First-principles data

GaAl5P3Sb3 [Cm, monoclinic] | DFT-LDA | B_0: 67 GPa
Al4Se3S [P3m1, trigonal] | SevenNet-0+D3(BJ) (machine-learned potential) | B_0: 24 GPa
Pt3PdSi4 [Pm, monoclinic] | GGA-PBE | lattice constant a: 5.647 Å | b lattice parameter: 3.593 Å | lattice constant c: 6.031 Å | density: 10.91 g cm⁻³ | mean distance to the closest neighbouring atom: 2.442 Å | conventional unit-cell parameter β: 90.10 degrees
HfNbSe4 [P2/m, monoclinic], at 4 gigapascals | r²SCAN+D3(BJ) | lattice constant a: 5.907 Å | b lattice parameter: 3.539 Å | lattice constant c: 6.156 Å | density: 7.578 g cm⁻³ | mean distance to the closest neighbouring atom: 2.595 Å | shortest Se nearest-neighbour distance: 2.588 Å
Al2NP [R3m, rhombohedral], +1% axial strain along [1-100] at fixed cross-section | GGA-PBEsol | lowest zone-center optical phonon frequency (negative if imaginary): 148.7 cm⁻¹
silica [P6_422, hexagonal] | GGA-PBE | effective mass of electrons: 0.53 m₀ [observed: SiO2 (amorphous): electron mass = 0.5 m_e (film, tunnelling effective mass, thermally grown thin oxide, Fowler-Nordheim tunnelling)]
Al3PNSb [P3m1] | PET-OMat-S (machine-learned potential) | E_f: -0.31 eV atom⁻¹
Zn5S4Se [I-4m2] | PET-MAD-S 1.6 (machine-learned potential) | atomic volume: 20.2 A^3/atom